Compound & System & Theory & Remark & Result \\
\hline
the gas-phase dissociative electron attachment e⁻ + BMe2Et → BMe2⁻ + C2H5 & - & PBE0-D3(BJ)//ωB97X-D3(BJ) & not checked against measurements & thermochemical onset at 0 K 4.21 eV \\
H/Ru(0001) (1 ML, fcc hollow) & N atom (in C6H18N3Sn; bonded to 2 C and Sn; one of 2 alike) of reacted Sn(NMe2)4 (split into C6H18N3Sn (on Ru) and C2H7N (with H from the slab, with no bond to the surface)), coverage 0.99 per nm² & r2SCAN ΔSCF on r2SCAN+rVV10 geometries & not checked against measurements; other products may be lower & initial-state contribution to the N 1s core-level shift relative to N bonded to 2 C and Sn in gas-phase Sn(NMe2)4, after adding the work function of the adsorbate-free surface 0.64 eV \\
the reaction CH3CH2OH* + I* → CH3CH2O* + HI* on Cu(111) & - & r2SCAN+rVV10//rev-vdW-DF2 & not checked against measurements & Δ$_{r}$E for separately adsorbed species 1.58 eV \\
lone Mo adatom at a square-microfaceted A step on Co(0001) & - & r2SCAN+rVV10 & this method missed its lab check on metal adatoms; functionals disagree on its spin & E$_{ads}$(step foot) relative to the gas-phase atom (negative = exothermic) -4.136 eV \\